Task: estimate the DFT-r2SCAN result for the (11-20) surface of Ba2CuZn (R3m) (8.9 Å film).
Answer: E_surf 0.51 J/m²

Task: estimate the DFT-HSE06 result for zincblende MgSe (F-43m).
Answer: isotropic aggregate VP 4.731 km s⁻¹, isotropic aggregate VS 2.324 km s⁻¹ and θD^el 261.4 K

Task: estimate the mTASK result for Re_Ti in TiRh3 (Pm-3m) (Re doping level: 25%).
Answer: D(E) averaged from about 0.4 eV below to about 0.4 eV above EF 0.560 states/eV per atom

Q: What does DFT-HSE06 give for a HfNbMn2(110) slab (Fm-3m) (film thickness 6.5 Å)?
A: The calculated bandgap is 0.00 eV.

Q: What does DFT-HSE06 give for Vac_Ti^0 (next to 2 C and 4 N) in Ti2NbC2N (I4mm) (pure-element reservoirs, 30-atom supercell) (remark: doubtful: it includes the strain energy of another functional's geometry)?
A: The E_f is 4.48 eV.

Task: estimate the DFT-HSE06 result for a CsLiCu2Br4(100) slab (I222) (film thickness 9.8 Å).
Answer: conduction band minimum below the vacuum level 2.53 eV

Q: What does DFT-HSE06 give for Te_Pb^0 in Pb2CdSeTe2 (P-3m1) (pure-element reservoirs, 24-atom supercell)?
A: The E_f is 1.49 eV.

Task: estimate the DFT-r2SCAN result for the (010) surface of Ba2SeTe (Pmmn) (16.9 Å film).
Answer: ionisation energy 4.36 eV

Task: estimate the PET-OMat-S (machine-learned potential) result for FeSeS (P2/m).
Answer: cell volume per atom 15.2 Å3/atom

Q: What does DFT-r2SCAN give for Vac_Pt^0 (next to 12 Ni) in Mn2CoPt2Ni11 (Pmmm) (periodic cell with 32 atoms)?
A: The D(E) averaged from about 0.4 eV below to about 0.4 eV above EF is 0.863 states/eV per atom, the degree of spin polarisation around EF is -60.15 %, the total magnetic moment per cell is 35.94 μ_B and the maximum spin magnetic moment on a single atom is 3.754 μ_B.

Task: estimate the DFT-PBEsol result for Nb2WMo8 (C2/m).
Answer: D(E) averaged from about 0.4 eV below to about 0.4 eV above EF 0.537 states/eV per atom, arithmetic mean of the Voigt and Reuss shear moduli 118.3 GPa, Young's modulus E in the Hill approximation 309.0 GPa, isotropic Poisson ratio (VRH) 0.305, isotropic aggregate VP 6.217 km s⁻¹ and isotropic aggregate VS 3.291 km s⁻¹

Q: What does DFT (LDA) give for a ScAlGe(100) slab (C2/m) (film thickness 8.2 Å)?
A: The D(E) averaged from about 0.2 eV below to about 0.2 eV above EF is 0.542 states/eV per atom.

Task: estimate the DFT-PBEsol result for a Ti4MoN4(101) slab (I4/m) (film thickness 10.7 Å).
Answer: D(E) averaged from about 0.2 eV below to about 0.2 eV above EF 0.571 states/eV per atom

Q: What does GAM give for Ti2PtGe2 (P4/mbm)?
A: The calculated bandgap is 0.00 eV.

Task: estimate the rev-vdW-DF2 result for Sb_Se in MgIn2Se4 (P-42m) (on 1 of 16 sublattice sites).
Answer: total magnetic moment per cell 0.997 μ_B and maximum spin magnetic moment on a single atom 0.281 μ_B

Task: estimate the TASK result for a sheet of LiTlCl4 (C2/m) (2 layers).
Answer: conduction band minimum below the vacuum level 5.40 eV

Task: estimate the PBEsol+DMFT result for RuAu2O5 (I4mm).
Answer: maximum long-time d-shell magnetic moment in the paramagnetic phase 0.000 μ_B, maximum instantaneous local moment of a d shell 1.513 μ_B and QP mass enhancement 1.008

Task: estimate the DFT-HSE06 result for the (010) surface of CrNiP (Pnma) (7.0 Å film) (remark: not the ground state).
Answer: magnetization M 1.04 μ_B/atom

Task: estimate the DFT-PBEsol result for Vac_Te^0 (site 1 of 2) in CaMo6Te6 (P-6) (pure-element reservoirs, 26-atom supercell).
Answer: E_f 2.51 eV

Task: estimate the DFT-PBEsol result for a SrLa5In4(110) slab (P4/mmm) (film thickness 5.5 Å).
Answer: E_surf 0.75 J/m²

Q: What does optB88-vdW give for Sn_In in Hf10In3Sb3 (P-62m) (on 1 of 6 sublattice sites) (remark: doubtful: it includes the strain energy of another functional's geometry)?
A: The energy of substitution is -0.12 eV.

Q: What does DFT-r2SCAN give for Sn_Si (site 2 of 4) in Ge3Si2 (Imm2) (on 1 of 20 sublattice sites)?
A: The calculated largest eigenvalue gap in the neighborhood of the Fermi level is 0.548 eV and the calculated ε(lowest unoccupied) − ε(highest occupied) is 0.548 eV.
In experiments on Si0.4Ge0.6 (alloy, amorphous), the optical gap is 1.53 eV (film, hydrogenated (about 10 at.% H), E04 gap (absorption 10^4 cm-1), photothermal deflection spectroscopy).

Q: What does DFT-r2SCAN give for Pb substituting for In (site 1 of 5) in In5GaP4Sb2 (Pm) (1 in 10)?
A: The calculated ε(lowest unoccupied) − ε(highest occupied) is 0.000 eV.

Q: What does HISS give for a neutral Rb-on-K antisite in rubidium potassium iodide RbK2I3 (#164) (calculated in a cell of 24 atoms)?
A: The calculated largest eigenvalue gap in the neighborhood of the Fermi level is 5.291 eV and the calculated ε(lowest unoccupied) − ε(highest occupied) is 5.291 eV.